CuCrVO7 [P1]; r2SCAN+U; net magnetic moment μ: 0.00 μB/atom
KAuF4 [I4/mcm]; r2SCAN; net magnetic moment μ: 0.00 μB/atom
Rb5H4Cl [P4/m]; r2SCAN+rVV10; net magnetic moment μ: 0.00 μB/atom
TiWAlB6 [R3m]; r2SCAN; net magnetic moment μ: 0.00 μB/atom
Na4SnS4 [P-42_1c]; r2SCAN; net magnetic moment μ: 0.00 μB/atom
Rh2RuTeS [P4mm]; r2SCAN; net magnetic moment μ: 0.00 μB/atom
Zr4Ta3C3N5 [Cm]; r2SCAN; net magnetic moment μ: 0.00 μB/atom
Ti3As2S6 [R-3m]; r2SCAN; net magnetic moment μ: 0.00 μB/atom
MgAs2O6 [C2/c]; r2SCAN; net magnetic moment μ: 0.00 μB/atom
NiIr2Zn [P4/mmm]; r2SCAN; net magnetic moment μ: 0.00 μB/atom
CsRb2BN2 [P42/mnm]; r2SCAN+rVV10; net magnetic moment μ: 0.00 μB/atom
Mg3Te2I2 [P-4m2]; r2SCAN+rVV10; net magnetic moment μ: 0.00 μB/atom
YSI [R-3m]; HSE06+D3; net magnetic moment μ: 0.00 μB/atom
AcAuZn [P6_3/mmc]; r2SCAN; net magnetic moment μ: 0.00 μB/atom
rock salt TmN; r2SCAN (remark: 4f moments left out); net magnetic moment μ: 0.00 μB/atom
Rb2ZrO3 [Cmce]; r2SCAN; net magnetic moment μ: 0.00 μB/atom
YPtIn [P-62m]; r2SCAN; net magnetic moment μ: 0.00 μB/atom
KBF4 [F-43m]; r2SCAN; net magnetic moment μ: 0.00 μB/atom
Th3Ni2B2C3 [I4/mmm]; r2SCAN; net magnetic moment μ: 0.00 μB/atom
NiAl3 [Pnma]; r2SCAN; net magnetic moment μ: 0.00 μB/atom
UO2Cl2 [Pnma]; r2SCAN; net magnetic moment μ: 0.00 μB/atom
Th2Ge2As [I4/mmm]; r2SCAN+rVV10; net magnetic moment μ: 0.00 μB/atom
Ca2ScPt5B2 [P4/mbm]; r2SCAN; net magnetic moment μ: 0.00 μB/atom
BaCaSi [Pnma]; r2SCAN+rVV10; net magnetic moment μ: 0.00 μB/atom